Calculated properties

## Y5PtSb2 (Pnma)
r2SCAN+rVV10 results
total magnetic moment per atom: 0.14 μB/atom

## NiPtSi2 (P4mm)
r2SCAN results
remark: metallic, and in good metals electrons carry most of the heat
electronic thermal conductivity at 300 K from the Wiedemann–Franz law (PBEsol): 49 W m⁻¹ K⁻¹
bulk/shear modulus ratio: 2.34
longitudinal speed of sound: 5.44 km s⁻¹
transverse acoustic velocity: 2.83 km s⁻¹
mean sound velocity v_m: 3.17 km s⁻¹
Debye temperature (Θ_D): 401 K
κ_ph,min: 1.1 W m⁻¹ K⁻¹

## PdPt3Si4 (Pm)
r2SCAN results
avg. Im ε_inter for λ from 800 to 2500 nm: 16

## NaHoWO4(SeO4) (I-4)
HSE06 results
remark: 4f levels left out
computed minimum direct energy gap: 6.01 eV
computed band gap in the presence of spin-orbit coupling: 5.99 eV
computed min. direct gap (incl. SOC): 5.99 eV

## NH4CN7 (P21)
HSE06 results
computed electronic band gap: 4.75 eV

## PdRhIrS4 (Imma)
r2SCAN results
interband part of Im ε(ω) at a photon energy of 0.5 eV: 52
interband part of Im ε(ω) at a photon energy of 0.75 eV: 16
interband part of Im ε(ω) at a photon energy of 1 eV: 6.0
interband part of Im ε(ω) at a photon energy of 1.25 eV: 5.5
interband part of Im ε(ω) at a photon energy of 1.5 eV: 6.8
interband part of Im ε(ω) at a photon energy of 2 eV: 13

## V2MoIn (P4/mmm)
r2SCAN results
interband part of Im ε(ω) at a photon energy of 3 eV: 25
interband part of Im ε(ω) at a photon energy of 5 eV: 12

## Sr3Mg2Zn7 (R-3m)
r2SCAN results
electron occupation of the 3d subshell per zinc atom: 10
occupied Zn 3d band center relative to the Fermi level: -7.28 eV

## C6H18AsCl2NSi2 (P-1)
r2SCAN+rVV10 shifted to the HSE06 gap results
static refractive index n(0): 1.66
ion-clamped dielectric constant: 2.77
RI at 589 nm: 1.69
Δn (long-wavelength limit): 0.067
Δn at 589 nm: 0.077
V_d: 37

## Na3PdBr6 (R-3)
r2SCAN+rVV10 results
electron occupation of the 4d subshell per palladium atom: 8.6
occupied Pd 4d band center relative to the Fermi level: -3.38 eV
electron occupation of the 4p subshell per bromine atom: 5.5
occupied Br 4p band center relative to the Fermi level: -2.51 eV

## Fr2LiNbS4 (P-1)
r2SCAN+rVV10 results
E_f: -1.44 eV atom⁻¹

## Sr4Ta2O9 (P63/m)
r2SCAN results
shear modulus: 44.4 GPa
Young's modulus E: 115 GPa
negative ratio of transverse to axial strain: 0.30
ρ: 6.04 g cm⁻³
K: 91.7 GPa
universal anisotropy index A^U: 0.17